DFT results

| Crystal | System | Functional | Remark | Result |
|---|---|---|---|---|
| α-cristobalite SiO2(101) with 4.9 F per nm², then modified (added HF: 0.6 per nm²) | recoil ejection of OH from the surface, kick along the outward normal to the group OH as a whole, which has 1 O-Si bond to the surface and whose O lies 0.61 Å below the highest atom, 1.63 nm² cell at 0 K, one trajectory after a recoil of 8.219 eV | r2SCAN molecular dynamics | - | F_restoring on OH at t = 95.81 fs 0.05 eV/Å; F_restoring on OH at t = 122.81 fs -0.01 eV/Å |
| baddeleyite-type HfO2 | Zr_Hf-H_i, charge 0, spin 1/2, about C1 symmetry, nucleus: Hf with 7 O at 2.05 to 2.25 Å, 3.34 Å from the atom with the most spin | PBEsol on HSE06 geometries | this charge is never the stable one | spin density integrated over the atom's Voronoi cell 0.037 electrons |